Computed values

| Formula | Space group | Theory | SOC-induced valence-band spin splitting [meV] | VB spin-splitting coefficient α [eV Å] | Conduction-band spin splitting [meV] | Spin-splitting parameter α of the conduction band [eV Å] |
|---|---|---|---|---|---|---|
| BaGeAs2 | C2/c | r²SCAN with spin–orbit coupling | 0.00 | 0.00 | 0.00 | 0.00 |